Calculations on Ag4WO5 (space group I4/m) with PET-OMAD-S (machine-learned potential) yield a C44 of 39.63 GPa, a Voigt-Reuss-Hill Poisson ratio ν_VRH of 0.285, a vL (polycrystal) of 3.930 km/s, an isotropic aggregate VS of 2.154 km/s and an elastic-constant Debye temperature TD of 301.1 K.